Simulation summary

crystal; symmetry; system; functional; remark; result
Nb2Ni3Si; R-3m; neutral Ni-on-Nb antisite defect, pure-element reservoirs, 24-atom supercell; SCAN; doubtful: it includes the strain energy of another functional's geometry; formation energy 0.29 eV
Mg2AgInS4; Cm; -; HSE06 hybrid DFT; -; calculated band gap 1.72 eV
LaAlGe2; -; (001) film, about 7 Å thick (on the ordered crystal's own axes), with Co for the outermost Al; vdW-DF-C09; -; work function 3.77 eV
YNbSn; P4/nmm; -; DFT (PBEsol); -; density of states within about 0.2 eV of the Fermi level 1.085 states/eV per atom
Zr3Ru2Sn3; P-62m; -; DFT (PBEsol); -; volume 19.6 Å³ per atom
zircon (ZrSiO4); -; Mo substituting for Zr, 1-in-6 replacement; HSE06 hybrid DFT; doubtful: it includes the strain energy of another functional's geometry; substitution energy 7.51 eV
NiAgF2(11-20) surface; R-3m; 7.3 Å thick film; HSE06 hybrid DFT; -; calculated band gap 0.00 eV
TaWS4; Pmmn; neutral S vacancy (next to 2 Ta and 1 W), 24-atom cell; r2SCAN+D3(BJ); -; density of states within about 0.4 eV of the Fermi level 0.331 states/eV per atom